Simulation summary

α-cristobalite SiO<sub>2</sub> (101) with silanol number α<sub>OH</sub> = 4.9 nm⁻² (single silanols), intact adsorbed GeH2, at a coverage of 0.61/nm² | r2SCAN on r2SCAN+rVV10 geometries (remark: at best metastable, as a reacted form is lower) | vacuum level with the adsorbate relative to that of the adsorbate-free surface: 0.11 eV